Calculated properties

Within RPBE//rev-vdW-DF2, HF(a) → F(a) + H(a) on the Mo(110) surface predosed with oxygen to a coverage of 10.7 atoms/nm² (1.12 nm² of surface per periodic cell) (remark: the layer has a lower arrangement that the search missed) is found to have an activation barrier from the adsorbed reactant of 0.83 eV, an energy of the transition state relative to the gas-phase reactant of 0.79 eV and an energy of the transition state less that on the clean surface, both relative to the gas of 0.67 eV. Within RPBE//rev-vdW-DF2, the reaction CH3N(CH)CH2* → CH3N(C)CH2* + H* on Ir(111) is found to have an activation barrier from the adsorbed reactant of 0.76 eV.